Calculated properties

PBEsol run on Cu2In3Sn in Fmm2, No. 42 finished: formation energy = -0.02 eV per atom
r²SCAN+rVV10 run on BaPr4Cu4 in Immm finished: highest vibration at Γ, without the longitudinal shift = 152 cm⁻¹, lowest optical vibration = 8 cm⁻¹, frequency of Ba in step with its own copies = 47 cm⁻¹
HSE06 run on HfTiO4 in P2/c finished: volume = 11.0 Å³ per atom
r2SCAN run on Cs2LiCu5Se6 in Pmn21, No. 31 finished: contrast of the reflectance between polarisations at 555 nm = 0 points
r2SCAN run on CaLaPt in P4/mmm finished: magnetic moment = 0.00 μB per atom
r²SCAN, with independent particles run on MnNi4Ga3 in R-3m, No. 166 finished: film's extinction coefficient k at 193 nm = 2.27, film's refractive index n at 193 nm = 1.97, thickness for an optical density of 3 at 193 nm = 47 nm
r²SCAN, for the best-conducting or the mean polarisation run on rock-salt silicon carbide, wavelength: 633, thickness: 10 finished: energy of the lowest plasmon for the best-conducting or the mean polarisation = 0.89 eV
r²SCAN+rVV10 run on Mg2GeSiAs4 in I-4 finished: shear modulus = 30 GPa, Young's modulus = 78 GPa
r2SCAN run on TiFeCo2 in Fm-3m finished: calculated band gap = 0.00 eV
r²SCAN, from the optical spectrum run on beta-diplatinum silicide finished: plasma energy of the free electrons = 3.97 eV
r²SCAN+rVV10 run on YWB4 in Pbam, No. 55 finished: magnetic moment = 0.00 μB per atom
a photodiode's simulation (drift-diffusion, with HSE06's gap and AMSET on r²SCAN's bands) run on ilmenite-type TlSbO3, wavelength: 355, thickness: 2000, diameter: 80, bias: 5, gap: HSE06, bands: semilocal finished: photodiode bandwidth = 0.63 GHz, quantum efficiency at 355 nm = 55 %, bandwidth-efficiency product = 0.35 GHz, saturation current density = 173.7 A/cm²
PBEsol run on Rb3P6N11 in P4132 finished: bulk modulus = 63 GPa
r2SCAN run on ZrCo3Ge2 in C2/m, No. 12 finished: formation energy = -0.33 eV per atom
r²SCAN+rVV10 run on CdIn5S8 in F-43m, No. 216 finished: volume = 23.3 Å³ per atom
r2SCAN run on Be3WN4 in P-43m finished: formation energy = -0.95 eV per atom
r²SCAN+rVV10 run on Bi2Hg4TaO4F4 in P-1, No. 2 finished: bulk modulus = 78 GPa
phonons alone in PBEsol, with the spins held in order, at 300 K run on Co3Zn in Pm-3m finished: phonon-limited resistivity at 300 K = 8.31 μΩ cm, phonon-limited mean free path of electrons at 300 K = 28.7 nm
Boltzmann equation in PET-MAD, on a structure that the potential relaxed and DFT didn't run on CaMgTe2 in R-3m, No. 166, temperature: 300 finished: share of the lattice thermal conductivity that is tunnelling between modes at 300 K by the Boltzmann equation in a learned potential = 4.27 %, share of the heat-carrying phonons' scattering that is by four-phonon collisions at 300 K by the Boltzmann equation in a learned potential = 11.7 %, free path beyond which half of the heat is carried at 300 K by the Boltzmann equation in a learned potential = 24.4 nm, lattice thermal conductivity along a at 300 K by the Boltzmann equation in a learned potential = 3.17 W/(m K), lattice thermal conductivity along b at 300 K by the Boltzmann equation in a learned potential = 3.17 W/(m K), lattice thermal conductivity along c at 300 K by the Boltzmann equation in a learned potential = 3.98 W/(m K)
r²SCAN+rVV10 run on LuSi3O in P-3m1 finished: shear modulus = 71 GPa, Young's modulus = 175 GPa
r²SCAN+rVV10 run on Sr2HgSbO6 in C2/m, No. 12 finished: calculated least direct gap = 0.53 eV
r2SCAN run on ZrTi3N3(31-2) slab in C2/m, No. 12 finished: work function = 3.01 eV
r²SCAN+rVV10 run on LiIn4P3TeS in Imm2, No. 44, temperature: 300 finished: lattice thermal conductivity in its best direction at 300 K by the Boltzmann equation in r2SCAN = 15.81 W/(m K), mean lattice thermal conductivity with one isotope of each element at 300 K by the Boltzmann equation in r2SCAN = 11.56 W/(m K), share of the heat-carrying phonons' scattering that is by four-phonon collisions at 300 K by the Boltzmann equation in r2SCAN = 22.0 %, free path beyond which half of the heat is carried at 300 K by the Boltzmann equation in r2SCAN = 84.3 nm, lattice thermal conductivity along a at 300 K by the Boltzmann equation in r2SCAN = 14.56 W/(m K), lattice thermal conductivity along b at 300 K by the Boltzmann equation in r2SCAN = 15.81 W/(m K)
r²SCANh, of the electrons alone, at long wavelengths run on La2Bi4O9 in C2, No. 5 finished: birefringence = 0.080, refractive index = 2.277